Simulation summary

Compound & Space group & Functional & Result & experiment \\
\hline
MgPd$_3$H & Pm-3m, #221 & r²SCAN & theoretical density 9.01 g/cm³; cohesive energy E$_c$ 3.72 eV atom⁻¹; N(E$_F$) 0.65 per eV per atom & - \\
SiPCl & Pca2$_1$, #29 & r2SCAN+D4 & theoretical density 2.27 g/cm³; decomposition energy ΔE$_d$ (compound minus competing phases) 38 meV/atom & - \\
Lu$_3$MgPd$_4$ & Im-3m, #229 & r²SCAN & theoretical density 10.64 g/cm³; decomposition energy ΔE$_d$ (compound minus competing phases) 29 meV/atom; cohesive energy E$_c$ 4.75 eV atom⁻¹; N(E$_F$) 0.46 per eV per atom & - \\
KGe$_2$Br$_5$ & I4/mcm, #140 & r2SCAN+rVV10 & theoretical density 4.12 g/cm³; decomposition energy ΔE$_d$ (compound minus competing phases) 2 meV/atom; cohesive energy E$_c$ 2.99 eV atom⁻¹ & - \\
AuSe$_6$Cl$_2$ & P-1, #2 & rev-vdW-DF2 & theoretical density 5.43 g/cm³; decomposition energy ΔE$_d$ (compound minus competing phases) 61 meV/atom; N(E$_F$) 0.29 per eV per atom & - \\
NaY$_4$Se$_5$ & R-3m, #166 & r2SCAN+rVV10 & theoretical density 5.32 g/cm³; decomposition energy ΔE$_d$ (compound minus competing phases) 9 meV/atom; cohesive energy E$_c$ 5.22 eV atom⁻¹; N(E$_F$) 0.39 per eV per atom & - \\
Na$_2$Sr$_6$N$_3$ & R-3m, #166 & r²SCAN & theoretical density 2.94 g/cm³; decomposition energy ΔE$_d$ (compound minus competing phases) 3 meV/atom; cohesive energy E$_c$ 3.04 eV atom⁻¹; N(E$_F$) 0.32 per eV per atom & - \\
GaGe$_4$SCl & R3m, #160 & vdW-DF3-opt2 & theoretical density 4.21 g/cm³; N(E$_F$) 0.018 per eV per atom & - \\
Ru$_3$SnB & Pm-3m, #221 & r²SCAN & theoretical density 10.42 g/cm³; cohesive energy E$_c$ 5.72 eV atom⁻¹; N(E$_F$) 1.02 per eV per atom & - \\
RbNaSc$_2$O$_4$ & P2/m, #10 & r2SCAN+rVV10 & theoretical density 4.07 g/cm³; decomposition energy ΔE$_d$ (compound minus competing phases) 73 meV/atom; cohesive energy E$_c$ 5.73 eV atom⁻¹ & - \\
TlTmO$_2$ & R-3m, #166 & r²SCAN & theoretical density 10.36 g/cm³ & - \\
Rb$_2$Si$_3$O$_7$ & R-3m, #166 & r²SCAN & theoretical density 4.18 g/cm³; decomposition energy ΔE$_d$ (compound minus competing phases) 95 meV/atom; cohesive energy E$_c$ 5.66 eV atom⁻¹ & - \\
Ge$_3$TeF$_6$ & P1, #1 & r2SCAN+D4 & theoretical density 4.28 g/cm³ & - \\
Sr$_6$Si$_2$C & I4/m, #87 & r²SCAN & theoretical density 3.42 g/cm³; decomposition energy ΔE$_d$ (compound minus competing phases) 256 meV/atom; cohesive energy E$_c$ 3.16 eV atom⁻¹; N(E$_F$) 0.48 per eV per atom & - \\
NaBaAu2Sb2 & P-3m1 & r2SCAN+rVV10 & theoretical density 8.10 g/cm³; cohesive energy E$_c$ 3.45 eV atom⁻¹; N(E$_F$) 0.486 per eV per atom & - \\
LaThTaO$_6$ & P-62c, #190 & r²SCAN & theoretical density 8.19 g/cm³; decomposition energy ΔE$_d$ (compound minus competing phases) 46 meV/atom; cohesive energy E$_c$ 7.57 eV atom⁻¹ & - \\
Zr$_3$O & P6$_3$22, #182 & r2SCAN+rVV10 & theoretical density 6.75 g/cm³; decomposition energy ΔE$_d$ (compound minus competing phases) 7 meV/atom; cohesive energy E$_c$ 6.75 eV atom⁻¹; N(E$_F$) 0.68 per eV per atom & - \\
rutile germania & P4$_2$/mnm, #136 & r²SCAN & theoretical density 6.22 g/cm³; cohesive energy E$_c$ 5.00 eV atom⁻¹ & density 6.239 g/cm³ (α, tetragonal, 293 K), cohesive energy 4.928 eV per atom (rutile) \\
Ru3OsSi4 & R3 & r²SCAN & theoretical density 9.58 g/cm³; decomposition energy ΔE$_d$ (compound minus competing phases) -6 meV/atom; cohesive energy E$_c$ 6.30 eV atom⁻¹ & - \\
ZrBeSi & P6$_3$/mmc, #194 & r²SCAN & theoretical density 4.89 g/cm³; decomposition energy ΔE$_d$ (compound minus competing phases) -106 meV/atom; cohesive energy E$_c$ 5.50 eV atom⁻¹; N(E$_F$) 0.12 per eV per atom & density 4.95 g/cm³ (filled NiAs type, X-ray diffraction) \\
PtSnS & Pca2$_1$, #29 & r2SCAN+rVV10 & theoretical density 9.94 g/cm³; decomposition energy ΔE$_d$ (compound minus competing phases) -118 meV/atom; cohesive energy E$_c$ 4.90 eV atom⁻¹ & PtSnS (orthorhombic): density 10.06 g/cm³ (X-ray density) \\
Ti$_2$CCl$_2$ & P-3m1, #164 & r²SCAN & theoretical density 3.70 g/cm³; decomposition energy ΔE$_d$ (compound minus competing phases) -96 meV/atom; cohesive energy E$_c$ 5.52 eV atom⁻¹; N(E$_F$) 0.31 per eV per atom & - \\
CsZnBr$_3$ & R3m, #160 & r²SCAN & theoretical density 4.01 g/cm³; decomposition energy ΔE$_d$ (compound minus competing phases) 61 meV/atom; cohesive energy E$_c$ 2.66 eV atom⁻¹ & - \\
Ga$_7$Zr$_3$N$_{10}$ & R3m, #160 & r²SCAN & theoretical density 6.39 g/cm³; cohesive energy E$_c$ 5.20 eV atom⁻¹; N(E$_F$) 0.118 per eV per atom & - \\